{"compound": "Nb_W+C_Se complex, two substituents on neighbouring sites, in isolated free-standing monolayer 2H-WSe2", "method": "r2SCAN+rVV10", "remark": "not checked against measurements", "formation energy when neutral (from bcc Nb, graphite, bcc W and solid Se) [eV]": 2.21}
{"compound": "freestanding 1T-PtSe2 monolayer with one Si adatom", "method": "HSE06 hybrid DFT", "remark": "depends on the cell's size; the same atoms are lower as another defect; a hybrid suits the metal reservoir poorly; not checked against measurements", "formation energy when neutral (from diamond-structure Si) [eV]": 1.17}
{"compound": "substitutional C at one Te site next to a vacant Te site in the same Te plane of freestanding single-layer 2H-MoTe2", "method": "rev-vdW-DF2", "remark": "a lower bound, as the guest's own compounds aren't counted; not checked against measurements", "E_form (neutral), Mo-rich, C from graphite [eV]": 4.17, "E_form (neutral), Te-rich, C from graphite [eV]": 4.70}
{"compound": "P on S's site in free-standing monolayer WS2 (2H) under 2% biaxial tension", "method": "r2SCAN+rVV10", "remark": "a lower bound, as the guest's own compounds aren't counted; not checked against measurements", "zero-charge formation energy under tungsten-rich conditions, with phosphorus from black phosphorus [eV]": 0.69, "zero-charge formation energy under sulfur-rich conditions, with phosphorus from black phosphorus [eV]": 1.95}
{"compound": "Pt-site Nb in free-standing 1T-PtS2 single layer", "method": "r2SCAN+rVV10", "remark": "a lower bound, as the guest's own compounds aren't counted; not checked against measurements", "defect formation energy in the neutral charge state, Pt-rich limit, bulk bcc Nb as the Nb reservoir [eV]": -1.24, "defect formation energy in the neutral charge state, S-rich limit, bulk bcc Nb as the Nb reservoir [eV]": -2.34}
{"compound": "As on Sn's site in free-standing monolayer 1T-SnSe2", "method": "r2SCAN+rVV10", "remark": "not checked against measurements", "q = 0 formation energy w.r.t. solid As and α-Sn [eV]": 1.66}
{"compound": "Bi on B's site beside a vacancy of N in free-standing monolayer h-BN", "method": "r2SCAN+rVV10", "remark": "depends on the cell's size; a lower bound, as the guest's own compounds aren't counted; not checked against measurements", "E^f[D^0] at the B-rich limit, with solid Bi as the Bi reservoir [eV]": 6.97, "E^f[D^0] at the N-rich limit, with solid Bi as the Bi reservoir [eV]": 6.97}